Simulation summary

With r²SCAN+rVV10, we obtain for a Ga atom (bonded to 3 C, and to O of the surface) of intact adsorbed GaMe3 on bare, unpassivated (001) surface of the monoclinic polymorph of HfO$_2$ (coverage 0.95 per nm²) (remark: the surface is metastable, as it has a lower form) a shortest bond length Ga-C of 1.95 Å, a longest bond length Ga-C of 2.12 Å, a bond length Ga-O (to the surface) of 1.96 Å and a height above the adsorbate-free surface's top heavy atom of 1.6 Å.